At the HSE06 ΔSCF on r2SCAN+rVV10 geometries level, a surface In atom (bonded to 5 O; 1.5 Å below the adsorbate-free surface's top heavy atom) beside the adsorbed product of the step OH* + aniline → NHPh* + H2O on (111) facet of In₂O₃ in the bixbyite structure, hydroxylated to 3.4 bridging OH per nm² (adsorbate coverage of 0.56 per nm²) (remark: the product may have lower forms) shows a XPS chemical shift of In 3d5/2 from the substrate component of 0.29 eV.
At the LAK on r2SCAN geometries level, an In atom (neighbours O at 2.09, 2.10, 2.13 and 2.18 Å; nearest metal In at 3.04 Å; 2.18 Å from the defect) at an O vacancy (charge +1; the missing O was bonded to 4 In; nearest metals In at 2.2 Å, In at 2.3 Å, In at 2.5 Å, In at 2.5 Å and Ga at 3.5 Å) in amorphous InGaZnO4 of low density (5.53 g/cm³) (remark: a learned potential made the glass; this form is never the stable one in HSE06) shows a s-orbital spin population in the atom's PAW sphere of 0.060 electrons, an atomic p spin population (PAW sphere) of 0.031 electrons and a d spin density integrated over the atom's PAW sphere of 0.006 electrons.
According to transition-state theory on r2SCAN-D4//ωB97M-V, the gas-phase reaction BiH2Cl → BiH + HCl (remark: not checked against measurements; the products need a change of spin) has a log10 of the high-pressure-limit unimolecular rate constant k∞ in s⁻¹ at 200 °C of -1.6, a log10 of the high-pressure-limit unimolecular rate constant k∞ in s⁻¹ at 300 °C of 1.1 and a log10 of the high-pressure-limit unimolecular rate constant k∞ in s⁻¹ at 400 °C of 3.0.
At the r2SCAN+rVV10 level, monoclinic Hf₀.₅Zr₀.₅O₂ (P21/c) alloyed with Ti at 25% of the metal sites (zero pressure, one Hf₁₂Zr₁₂Ti₈O₆₄ SQS) shows an effective coordination number around O of 3.3 and an average length of bonds to O of 2.093 Å.